According to PBEsol, Mg2TiGeO6 (R3) (+0.5% biaxial strain in the (0001) plane) has a calculated minimum direct energy gap of 3.278 eV.